Simulation summary

compound & space group & system & method & remark & result \\
\hline
h-boron nitride & #194 & electrons as charge carriers & PBEsol on HSE06 bands & The power factor isn't converged with the carriers' mesh of wavevectors & drift mobility along the a axis at room temperature 89 cm²/Vs; 300 K charge-carrier drift mobility parallel to the c-axis 9.1 cm²/Vs \\
layered hexagonal MgMoN$_{2}$ & - & electrons as charge carriers & PBEsol on HSE06 bands + spin-orbit coupling & - & drift mobility at room temperature 170 cm²/Vs; 300 K thermoelectric weighted mobility (μ$_{W}$) 790 cm²/Vs; diffusion constant at room temperature 4.4 cm²/s; transport relaxation time τ at room temperature 54 fs; percentage of resistivity due to acoustic-phonon scattering, rounded to the nearest 5 percent 5; conductivity effective mass at room temperature 0.55 m0 \\
3R-tungsten disulfide & - & electrons as charge carriers & PBEsol on HSE06 bands + spin-orbit coupling & The mobility isn't shown to be converged with the carriers' mesh of wavevectors; Its two meshes differ by a factor of 1.5 or more, so the mobility and what follows from it may be far off; The power factor isn't converged with the carriers' mesh of wavevectors & drift mobility along the a axis at room temperature 1300 cm²/Vs; 300 K charge-carrier drift mobility parallel to the c-axis 1400 cm²/Vs \\
chalcopyrite CuAlS2 & I-42d & holes & PBEsol on HSE06 bands + spin-orbit coupling & - & drift mobility at room temperature 57 cm²/Vs; 300 K thermoelectric weighted mobility (μ$_{W}$) 73 cm²/Vs; diffusion constant at room temperature 1.5 cm²/s; transport relaxation time τ at room temperature 42 fs; percentage of resistivity due to acoustic-phonon scattering, rounded to the nearest 5 percent 5; conductivity effective mass at room temperature 1.3 m0 \\
InS (indium monosulfide) & #58 & mobile holes (h⁺) & PBEsol on HSE06 bands & The mobility isn't shown to be converged with the carriers' mesh of wavevectors & drift mobility along the a axis at room temperature 97 cm²/Vs; μ$_{drift}$ (∥ b, 300 K) 46 cm²/Vs; 300 K charge-carrier drift mobility parallel to the c-axis 72 cm²/Vs \\
Al2SbAs & P-4m2 & electrons & PBEsol on HSE06 bands & - & drift mobility at room temperature 1600 cm²/Vs; 300 K thermoelectric weighted mobility (μ$_{W}$) 150 cm²/Vs; diffusion constant at room temperature 41 cm²/s; transport relaxation time τ at room temperature 210 fs; percentage of resistivity due to acoustic-phonon scattering, rounded to the nearest 5 percent 10; conductivity effective mass at room temperature 0.22 m0 \\
1T-hafnium disulfide & #164 & mobile holes (h⁺) & PBEsol on HSE06 bands + spin-orbit coupling & The mobility isn't shown to be converged with the carriers' mesh of wavevectors; The power factor isn't converged with the carriers' mesh of wavevectors & drift mobility at room temperature 20 cm²/Vs; 300 K thermoelectric weighted mobility (μ$_{W}$) 93 cm²/Vs; diffusion constant at room temperature 0.52 cm²/s; transport relaxation time τ at room temperature 9.3 fs; conductivity effective mass at room temperature 0.82 m0; m*$_{DOS}$ (all valleys, 300 K) 2.8 m0 \\
Zn$_{2}$TeSe & #115 & mobile holes (h⁺) & PBEsol on HSE06 bands + spin-orbit coupling & - & drift mobility at room temperature 170 cm²/Vs; 300 K thermoelectric weighted mobility (μ$_{W}$) 39 cm²/Vs; diffusion constant at room temperature 4.4 cm²/s; transport relaxation time τ at room temperature 44 fs; percentage of resistivity due to acoustic-phonon scattering, rounded to the nearest 5 percent 5; conductivity effective mass at room temperature 0.46 m0 \\
rock salt strontium oxide & #225 & mobile holes (h⁺) & PBEsol on HSE06 bands + spin-orbit coupling & The power factor isn't converged with the carriers' mesh of wavevectors & drift mobility at room temperature 8.1 cm²/Vs; 300 K thermoelectric weighted mobility (μ$_{W}$) 45 cm²/Vs; diffusion constant at room temperature 0.21 cm²/s; transport relaxation time τ at room temperature 7.8 fs; percentage of resistivity due to acoustic-phonon scattering, rounded to the nearest 5 percent 10; conductivity effective mass at room temperature 1.7 m0 \\
MgB$_{4}$ (magnesium tetraboride) & #62 & mobile holes (h⁺) & PBEsol on HSE06 bands & Along at least one direction, the mobility isn't converged & drift mobility along the a axis at room temperature 590 cm²/Vs; μ$_{drift}$ (∥ b, 300 K) 150 cm²/Vs; 300 K charge-carrier drift mobility parallel to the c-axis 230 cm²/Vs \\
Ca$_{2}$SnO$_{4}$ (calcium orthostannate) & #55 & electrons as charge carriers & PBEsol on HSE06 bands & - & drift mobility at room temperature 130 cm²/Vs; 300 K thermoelectric weighted mobility (μ$_{W}$) 32 cm²/Vs; diffusion constant at room temperature 3.4 cm²/s; transport relaxation time τ at room temperature 30 fs; percentage of resistivity due to acoustic-phonon scattering, rounded to the nearest 5 percent 0.00; conductivity effective mass at room temperature 0.39 m0 \\